Q: What does PBEsol+DMFT give for O4 Sb1 V1 [P21/c] (remark: not the ground state)?
A: The theoretical band-gap energy is 1.10 eV.

Task: estimate the SCAN result for a neutral magnesium vacancy (V_{Mg}) in Mg1 O2 Zn1 [P63mc] (supercell of 32 atoms).
Answer: M_tot per cell 2 μ_B and maximum local spin moment 0.473 μ_B

Task: estimate the GAM result for the (110) In1 Pt1 Zn1 Zr1 surface [F-43m] (t_film = 9.3 Å) (remark: doubtful: it includes the strain energy of another functional's geometry).
Answer: surface energy γ 1.23 J/m²

Task: estimate the PBEsol result for Ag1 Cu4 Ni3 [Pmm2].
Answer: ΔHf 0.09 eV per atom

Task: estimate the HSE06 result for a (11-20)-oriented surface of potassium hexafluoroosmate(V) [R-3] (t_film = 7.5 Å).
Answer: theoretical band-gap energy 3.78 eV

Q: What does r2SCAN+D3(BJ) give for zinc-site cadmium (Cd_{Zn}) in Pd2 Ti1 Zn1 [I4/mmm] (20% Cd substitution) (remark: doubtful: the average over energy may be far from the value at the Fermi level itself, and can even change the other way)?
A: The density of states within about 0.4 eV of the Fermi energy is 0.707 states/eV per atom.

Q: What does HSE06 give for tantalum-site niobium (Nb_{Ta}) (site 2 of 2) in C6 Ta3 Ti2 V1 [P-1] (1 of 6 replaced)?
A: The density of states within about 0.4 eV of the Fermi energy is 0.269 states/eV per atom.

Task: estimate the r2SCAN result for the (11-20) Hg1 Mg2 Te4 Zn1 surface [P3m1] (t_film = 4.5 Å).
Answer: surface energy γ 0.23 J/m²